Simulation summary

[LAK] substitutional N on the O site in the TiN(001)/m-HfO2(010)/TiN(001) MIM stack, O-rich by 3.7 per nm², N = 9.4×10¹³ cm⁻², m-HfO2 site coordinated to 3 Hf, 7.3 Å from the electrode's outermost plane at interface 1 (remark: one site in one model): equilibrium defect charge state at the electrode's Fermi level = -1 e, Bader electron transfer from the defect to the electrode = -0.45, Bader charge on N = -1.73 e
[r²SCAN] interstitial H in an amorphous HfO2/amorphous SiO2 stack between TiN(001) electrodes with 1.7 extra O per nm², 8.5 Å from the electrode's outer plane at interface 1 (with the amorphous HfO2) and 3.7 Å from the boundary between the oxides, in the amorphous HfO2, 8.6×10¹³ per cm² (remark: one site in one model; the charge is unsure): equilibrium defect charge state at the electrode's Fermi level = -1 e